First-principles data

According to DFT (r2SCAN), the Na3VBr6 (1 0 0) surface (C2, No. 5) (film thickness 6.7 Å) (remark: doubtful: the cells may differ in a second way, such as a distortion that only some of them made, so their differences needn't come from the stated change) has an E_vac − E_VBM of 6.1 eV.
According to DFT (r2SCAN), Pb-site Bi in NiPbF6 (R-3, No. 148) (site fraction 1/4) has a lattice parameter a of 5.117 Å, a c of 14.28 Å, a doped-site bond distance d_avg, averaged over the 6 nearest neighbours of 2.219 Å and a volume change per atom of 1.069 %.
At the DFT (r2SCAN) level, the (110) surface of Ti4Ta4W3 (C2/m) (8.9 Å film) shows a nearest-neighbor distance averaged over all atoms of 2.639 Å, an extent of the slab's atomic coordinates along the surface normal of 8.084 Å and a minimum interatomic distance of 2.596 Å.
At the DFT-PBEsol level, the neutral In vacancy in CaAg5In (I-4m2, No. 119) (28-atom simulation cell) shows an average DOS within approximately ±0.4 eV of the Fermi level of 0.353 states/eV per atom.
At the hybrid DFT (HSE06) level, the MoRu6Al5 (0 0 1) surface (Immm, No. 71) (film thickness 12.7 Å) shows an average DOS within approximately ±0.2 eV of the Fermi level of 0.382 states/eV per atom.
According to hybrid DFT (HSE06), Ga-site In (6-fold site) in Ga2O3 (gallium sesquioxide) (P63/mmc, No. 194) (site fraction 1/16) has a calculated width of the largest electronic gap close to E_F of 3.808 eV and a calculated occupied-unoccupied gap of 3.808 eV. When undoped Ga2O3 (C2/m) is measured, the band gap is 4.9 eV (direct).
At the MACE-MPA-0 (machine-learned potential) level, Sc substituting for V in 1T-VS2 (P-3m1) (1 in 9) (remark: doubtful: it includes the strain energy of another functional's geometry) shows an energy of substitution of -1.5 eV.
According to hybrid DFT (HSE06), Au-site Pd in NbAu2 (P6/mmm, No. 191) (site fraction 1/18) has an energy of substitution of -0.8 eV.
According to DFT-PBEsol, the Hf3C2O (1 0 0) surface (C2/m, No. 12) (film thickness 9.7 Å) has a surface energy σ of 2.7 J/m2.
At the DFT (r2SCAN) level, the Ag2Zn3Ga2 (1 0 0) surface (C2/m, No. 12) (film thickness 8.6 Å) (remark: doubtful) shows an average DOS within approximately ±0.2 eV of the Fermi level of 0.300 states/eV per atom.
At the DFT-PBEsol level, Bi substituting for Sb in CsNaSb (I4/mmm) (1 in 10) shows an energy of substitution of 0.1 eV.
At the r2SCAN+D3(BJ) level, a two-dimensional (2D) nanosheet of Ni2TeSe3 (R-3m, No. 166) (1L) (remark: doubtful) shows an average DOS within approximately ±0.2 eV of the Fermi level of 0.448 states/eV per atom.